Calculations on the (11-20) surface of Sn2AsI (R-3m) (6.4 Å film) with LDA yield a surface formation energy of 0.51 J m⁻². Calculations on rhombohedral ordered Ga0.2Al0.8As0.6Sb0.4(11-20) (R3m) (6.3 Å slab) with GGA-PBE yield a surface formation energy of 0.60 J m⁻². Calculations on tetragonal ordered Mg0.75Zn0.25O(110) (P4/mmm) (8.5 Å slab) with PET-OMAD-S+D3(BJ) (machine-learned potential) yield a surface formation energy of 1.38 J m⁻². Calculations on the (11-20) facet of hexagonal lanthanum monoiodide (LaI) (P63/mmc) (9.9 Å slab) with GGA-PBE yield a surface formation energy of 0.56 J m⁻². With SCAN, we obtain for tetragonal Li4SrN2(110) (I41/amd) (6.7 Å slab) (remark: doubtful: it includes the strain energy of another functional's geometry) a surface formation energy of 1.54 J m⁻². With GGA-PBEsol, we obtain for monoclinic Ba2LaTaO6(010) (C2/m) (12.1 Å slab) a surface formation energy of 1.06 J m⁻². With PET-MAD-S 1.6 (machine-learned potential), we obtain for trigonal ordered In0.5Ga0.5Sb0.5As0.5(11-20) (P3m1) (6.4 Å slab) a surface formation energy of 0.41 J m⁻². With PET-OMat-S (machine-learned potential), we obtain for w-boron nitride(10-10) (P63mc) (6.6 Å slab) a surface formation energy of -0.59 J m⁻². Calculations on cubic IrAl3(111) (Pm-3m) (8.9 Å slab) with revPBE (remark: doubtful: it includes the strain energy of another functional's geometry) yield a surface formation energy of 0.83 J m⁻². With GGA-PBEsol, we obtain for orthorhombic ordered W0.6Mo0.4(010) (Fmmm) (4.5 Å slab) a surface formation energy of 3.24 J m⁻². With GGA-PBEsol, we obtain for thortveitite-type yttrium disilicate(110) (5.4 Å slab) a surface formation energy of 1.14 J m⁻². With GGA-PBE, we obtain for the (10-10) surface of MnFeTe2 (P-3m1) (3.6 Å film) a surface formation energy of 0.51 J m⁻². With GGA-PBE, we obtain for the (100) surface of Pd4S (P-421c) (10.4 Å film) a surface formation energy of 1.25 J m⁻². Calculations on trigonal AuCuSn2(10-10) (P-3m1) (7.3 Å slab) with GGA-PBEsol yield a surface formation energy of 0.86 J m⁻². Calculations on monoclinic ordered Hf0.5Zr0.5In(010) (P21/m) (6.1 Å slab) with LDA (remark: doubtful: it includes the strain energy of another functional's geometry) yield a surface formation energy of 1.63 J m⁻². With GGA-PBEsol, we obtain for zinc-blende gallium nitride(110) (F-43m) (7.9 Å slab) a surface formation energy of 1.96 J m⁻².